hexagonal indium monotelluride(10-10) surface (#194), 3.7 Å slab
functional: LDA
electron work function: 4.35 eV

monoclinic In4Al3P5As2 (#8), V(As)^× defect (next to 3 Al and 1 In), 42-atom simulation cell, with respect to the elemental phases
functional: MACE-MPA-0 (machine-learned potential)
energy of formation: 3.14 eV

orthorhombic Si2CGe (#25), P(Si) defect (next to 2 C), 1 out of 16
functional: GGA-PBE
a-axis length: 3.491 Å
unit-cell parameter b: 3.572 Å
c-axis length: 5.067 Å
average distance from the dopant site to its 2 nearest neighbors: 1.962 Å
relative change in mean atomic volume: -0.188 %

rhombohedral ZrTaC2(11-20) surface (#166), 8.0 Å slab
functional: GGA-PBEsol
mean NN distance: 2.165 Å
film thickness measured between the outermost atomic centers: 6.338 Å
shortest interatomic distance: 2.065 Å

WTa2Al9 (Fmmm)
functional: GGA-PBEsol
calculated electronic band gap: 0.00 eV

tetragonal CsTlClI(110) surface (#99), 3.5 Å slab
functional: HSE06@PBE
calculated minimum direct band gap: 3.634 eV

monoclinic Zn2Al5 (#12), Ni(Zn) defect, 1 out of 10
functional: LDA
remark: doubtful: it includes the strain energy of another functional's geometry
substitution energy E_sub: -0.87 eV

tetragonal thallium gallium telluride(100) surface (#140), 4.2 Å slab
functional: GGA-PBEsol
γ_surf: 0.25 J m⁻²

tetragonal CsOs2O6 (#141), V(Cs)^× defect, 36-atom simulation cell, with respect to the elemental phases
functional: GGA-PBEsol
energy of formation: 3.60 eV

monoclinic hafnium oxide
functional: PBE0@PBE
calculated electronic band gap: 6.56 eV
experimental value: band gap = 6.0 eV (monoclinic, approximate)

trigonal Ga3AlAs4 (#156), V(Ga)^× defect (site 3 of 3), 32-atom simulation cell, with respect to the elemental phases
functional: PET-OMAD-S+D3(BJ) (machine-learned potential)
energy of formation: 3.23 eV

Si2GeSn (R3m)
functional: PBE0
calculated largest Eg near the Fermi energy: 1.033 eV
calculated energy gap between occupied and unoccupied states: 1.033 eV

trigonal TaVC (#156), neutral vanadium self-interstitial, 27 atoms per supercell
functional: GGA-PBE
density of states within about 0.4 eV of the Fermi energy: 0.478 states/eV per atom

yttrium phosphate, thin film exposing the (100) face, t ≈ 10 Å, outermost O atoms replaced with S
functional: GGA-PBEsol
EA: 2.70 eV

α-silicon nitride
functional: GGA-PBE
hole eff. mass (directional harmonic avg.): 1.397 m_e

cubic Ga4Sb3P (#215), Pb(Ga) defect, 1 out of 16
functional: LDA
density of states within about 0.4 eV of the Fermi energy: 0.126 states/eV per atom

Mo2SSe3 (P3m1), neutral Se vacancy (site 2 of 3), 24-atom cell, from the pure elements
functional: PBE+D3(BJ)
energy of formation: 3.02 eV

rhombohedral CdZnSeTe(11-20) surface (#160), 6.3 Å slab
functional: GGA-PBE
ionization energy: 5.33 eV

trigonal Zn3SSeTe (#156)
functional: GGA-PBEsol
bulk modulus B: 63 GPa

trigonal Cd3SSeTe(11-20) surface (#156), 4.4 Å slab
functional: GGA-PBE
EA: 3.74 eV

trigonal NbSeTe (#156), Se(i)^× defect, 36-atom simulation cell, with respect to the elemental phases
functional: PBE+D3(BJ)
energy of formation: 1.15 eV

Mo2WFe3Ge2 (Pmm2)
functional: GGA-PBE
enthalpy of formation: 0.10 eV/atom

BiSbSeTe2, 2D sheet
functional: GGA-PBE
remark: doubtful
ionization energy: 4.09 eV

15R-zinc sulfide(11-20) surface, 7.7 Å slab
functional: Stillinger-Weber (force field)
γ_surf: 1.19 J m⁻²